Computed values

Within RPBE//rev-vdW-DF2, C$_2$H$_5$/Ru(0001) (remark: the same calculation in rev-vdW-DF2 missed its lab check) is found to have a ΔE$_f$ [CH$_4$(g)/H$_2$(g) reference] of 1.64 eV. Ti(CH3CH(CH3)O) adsorbed on Si/Ti-terminated C54-TiSi2(131) (axes a < b < c) was studied in r²SCAN+rVV10//rev-vdW-DF2 (remark: the same calculation in rev-vdW-DF2 missed its lab check), where its ΔE$_{form}$ (ref. Ti(s), CH$_4$(g), H$_2$O(g), H$_2$(g)) equals -0.08 eV. Within optB88-vdW//rev-vdW-DF2, COOH adsorbed on Mo(110) precovered with 8.9 Cl per nm² (1.12 nm² cell) (remark: the same calculation in rev-vdW-DF2 missed its lab check on clean surfaces; the layer rearranges into a higher form than its reference, and a lower one may exist) is found to have a formation energy E$_f$ with respect to gaseous H$_2$O, CH$_4$ and H$_2$ of 2.07 eV and a shift in adsorption energy vs. the clean surface (positive if weaker) of 1.56 eV. substitutional Cl at the O site in low-density amorphous InGaZnO$_4$ (ρ = 5.53 g/cm³) (O site with Ga, Zn and In neighbors at 1.85, 1.93 and 2.14 Å in the pristine host, Fermi level at the CBM, relative to ½Cl$_2$ and ½O$_2$) was studied in DFT-HSE06 (remark: a learned potential made the glass; not checked against measurements; one site in one model; the ion has left its site, so it's more like an interstitial near a neutral vacancy; includes a lasting rearrangement of the glass), where its formation energy at charge -1 equals 1.60 eV. Within optB88-vdW//rev-vdW-DF2, CF2 adsorbed on Rh(211) (remark: the same calculation in rev-vdW-DF2 missed its lab check) is found to have a formation energy E$_f$ with respect to gaseous HF, CH$_4$ and H$_2$ of 1.51 eV. Within optB88-vdW//rev-vdW-DF2, cyclo[CCH2CH2CHCHCH2CH2CH] adsorbed on Ir(111) precovered with 3.9 O per nm² (A = 1.03 nm²) (remark: the same calculation in rev-vdW-DF2 missed its lab check on clean surfaces) is found to have a ΔE$_f$ [CH$_4$(g)/H$_2$(g) reference] of 6.60 eV and a shift in adsorption energy vs. the clean surface (positive if weaker) of 0.31 eV. the N-for-O substitution in amorphous In-Ga oxide with 1 In to every 2 Ga (at an O site originally bonded to Ga at 1.85 Å, In at 2.12 Å, In at 2.19 Å, Ga at 2.21 Å, Fermi level at the conduction band minimum, against ½N2 and ½O2) was studied in HISS (remark: a learned potential made the glass; not checked against measurements, and a related check on crystals missed; one site in one model), where its formation energy at charge +1 equals 6.39 eV and its formation energy at charge -1 equals 2.51 eV. Within DD-PBE0, O interstitial in amorphous In-Ga-Zn-O (In:Ga:Zn = 2:1:1) (averaged over sites, Fermi level at E$_C$, chemical potential from ½O$_2$) (remark: a learned potential made the glass; not checked against measurements, and a related check on crystals missed) is found to have a formation energy at charge 0 of 0.90 eV and a formation energy at charge -2 of -1.58 eV. Within RPBE//rev-vdW-DF2, atomic Si adsorbed on Si-terminated tetragonal MoSi2(112) (remark: the same calculation in rev-vdW-DF2 missed its lab check) is found to have a ΔE$_f$ [SiH$_4$(g)/H$_2$(g) reference] of 0.02 eV. Within DD-PBE0, a single Cl-for-O substitution in an amorphous oxide with cation composition In:Ga:Zn = 1:4:1 (O site, pre-defect bonds to Ga of 1.90/1.90/1.92 Å, E$_F$ = E$_C$, vs. ½Cl$_2$ and ½O$_2$) (remark: a learned potential made the glass; not checked against measurements; one site in one model; may include the glass's own relaxation; includes a lasting rearrangement of the glass) is found to have a formation energy at charge +1 of 3.18 eV and a formation energy at charge -1 of 2.78 eV. Ni(CH2CHCH2)Cp adsorbed on Al/Ni-terminated NiAl(110) precovered with 12.8 Al per nm² (A = 0.94 nm²) was studied in optB88-vdW//rev-vdW-DF2 (remark: the same calculation in rev-vdW-DF2 missed its lab check on clean surfaces), where its formation energy (against Ni(CH2CHCH2)Cp(g)) equals -0.87 eV.